Simulation summary

C14 Mg2Sr [P63/mmc], geometry optimized at the r²SCAN level by LAK -> Sharvin conductance per unit area through the (0001) plane 0.316 ×10¹⁵ S/m², Sharvin conductance per unit area through the (10-10) plane 0.354 ×10¹⁵ S/m², Sharvin conductance per unit area through the (11-20) plane 0.370 ×10¹⁵ S/m², Sharvin conductance per unit area through the (10-11) plane 0.365 ×10¹⁵ S/m²
O⁻ formation from gaseous MoO(NH2) by electron-induced ion-pair dissociation, leaving Mo(NH2)⁺ by r2SCAN-D4//ωB97X-D3(BJ) (remark: not checked against measurements) -> thermochemical threshold E_th(0 K) 11.92 eV
the fcc Cu(111) / bcc Mo(110) junction, the lowest in energy of 3 small samples, listed from the bottom up, matched at 10:8 surface cells, strained by up to 0.9%, each crystal's close-packed rows turned from the last one's by 6°, with about 50% of the atoms exchanged at random between the two interfacial planes by r2SCAN (remark: the mixing is imposed, and needn't be stable) -> net sheet charge density of the lower Cu (Bader partitioning) -5.1 e/nm², σ_Bader(Mo, top) 5.1 e/nm²
tetragonal (P42/nmc) Hf0.5Zr0.5O2:V,N with V at a cation-site fraction of 12.5% and N at an anion-site fraction of 6.25%, zero external stress, random alloy modelled by one Hf14Zr14V4O60N4 SQS by HSE06 on r2SCAN+rVV10 geometries (remark: the same calculation in r2SCAN+rVV10 missed its lab check; the tetragonal cell is distorted, and is tetragonal only on average) -> relative energy (polar Pca2_1 phase = 0) 7.3 meV per formula unit
rutile (TiO2), palladium-for-titanium substitution by HSE06 -> nearest-neighbor Pd-O distance (charge state 0) 1.97 Å, Pd dopant offset from the lattice site at q = 0 0.00 Å, nearest-neighbor Pd-O distance (charge state -1) 2.02 Å, Pd dopant offset from the lattice site at q = -1 0.00 Å, nearest-neighbor Pd-O distance (charge state -2) 2.12 Å, Pd dopant offset from the lattice site at q = -2 0.00 Å
gaseous BMe2(NHMe) by PBE0-D3(BJ) -> dipole moment 1.31 D, HOMO level -7.33 eV, theoretical ε_LUMO − ε_HOMO 7.12 eV, zero-point vibrational energy 349.6 kJ mol⁻¹, S⦵(298 K) 348 J/(mol K), harmonic wavenumber of the strongest infrared band 1564 1/cm
gas-phase dissociation Zr(MeCp)2Me⁺ → Zr(MeCp)Me⁺ + MeCp by ωB97M-V//ωB97X-D3(BJ) (remark: not checked against measurements) -> dissociation energy (T = 0 K) 4.79 eV
gas-phase dissociative electron attachment e⁻ + EtCOOH → CH2C(O)OH + CH3⁻, parent molecule: propionic acid by B2GP-PLYP-D3(BJ)//ωB97X-D3(BJ) (remark: not checked against measurements) -> thermochemical threshold E_th(0 K) 3.64 eV
the fourth transition state in the aqueous cleavage of the Si-O bond of SiF3-OSiH3 (a cluster model of SiO2) by HF with HCl, 3 further explicit waters, etchant at 1 mol/L, its parts already together, associative path; at this point: Si-O breaks and H transfer by ωB97M-V/SMD//B3LYP-D4 -> charge of the central Si in Knizia's intrinsic atomic orbital scheme 2.08 e, leaving O atom charge (IAO) -0.85 e
amorphous phase of In-Ga-Zn-O with 1:1:2 cation stoichiometry, Zn atom (bonded to 4 O; to 5 O without the defect; 2.40 Å from the defect) at an O vacancy holding one H (charge +1; as H on metal; the missing O was bonded to 1 In, 1 Ga and 1 Zn; nearest metals Ga at 1.6 Å, In at 2.1 Å, Zn at 2.4 Å, Zn at 3.2 Å and Zn at 3.3 Å) by HSE06 on r2SCAN geometries (remark: such values missed their lab check; a learned potential made the glass) -> ⁶⁷Zn quadrupolar coupling constant C_Q 31.8 MHz
the reaction PH2* → PH* + H* on Si-terminated tetragonal MoSi2(112) by r2SCAN+rVV10//rev-vdW-DF2 (remark: the same calculation in rev-vdW-DF2 missed its lab check) -> E_a from the adsorbed reactant 0.57 eV
SiHN(C(CH3)(NCH3))(CH3) adsorbed on Sc/Si-terminated ScSi(010) (axes c < a < b) by optB88-vdW//rev-vdW-DF2 (remark: the same calculation in rev-vdW-DF2 missed its lab check; the program warned about an electronic state) -> formation energy ΔE_f with respect to gaseous CH4, NH3, SiH4 and H2 2.11 eV
adsorbed CH3CH(CH2)CH3 on the Al/Co-terminated (110) surface of CoAl, in-plane cell area 0.91 nm² by r2SCAN+rVV10//rev-vdW-DF2 (remark: not checked against measurements; a forced packing, past saturation; the slab's lower magnetic state isn't used) -> E_f per adsorbate at 6.6 nm⁻² (average, referenced to CH4(g) and H2(g)) 3.70 eV
m-HfO2, interstitial boron, overall spin moment 0 μB when the defect charge is +1, 1 μB when it is 0 by DD-r2SCAN (remark: one charge is never the lowest (negative U); such values missed their lab check) -> vertical photoionization energy for electron emission from charge state 0 2.67 eV
reaction Ni(tmeda)Cl2* + H* → Ni(tmeda)Cl* + HCl* on Si-terminated NiSi2(111), tmeda: tetramethylethylenediamine by optB88-vdW//rev-vdW-DF2 (remark: this method puts whole depositions too far uphill) -> ΔE_r (each adsorbed species calculated separately) -0.24 eV
pristine wurtzite ZnO(10-10), reaction ZnCl2* + N2H4(g) → ZnCl2(N2H4)* at a top Zn atom (originally bonded to 3 O), surface area of 1.34 nm² per cell by RPBE//r2SCAN+rVV10 (remark: not checked against measurements; a state may be metastable) -> ΔE_uptake of the ligand -0.90 eV